Computed values

NaSrAs [#194] was studied in r2SCAN, where its D$_{calc}$ equals 3.83 g/cc, its E$_{hull}$ (compound itself excluded from the hull) equals 80 meV/atom and its cohesive energy per atom equals 2.90 eV per atom.
Within r2SCAN, CaBiF$_7$ [#63] is found to have an average voltage vs. Li down to 1.5 V of 3.96 V, a Li storage capacity down to 1.5 V of 351 mAh/g and a volume expansion on discharge to 1.5 V vs. Li metal of -5 %.
Within HSE06, Na2Bi2Fe3F17 [P-1] is found to have a computed electronic band gap of 3.99 eV.
TmPdIn [#189] was studied in PBE, where its formation energy from the elements equals -0.81 eV per atom.